Computed values

compound; space group; theory; volume per atom [Å³ per atom]
Li2RbPS4; I-42m; PET-OMat-S (machine-learned potential); 23.0
LaNbS4; I41/a; TM; 24.6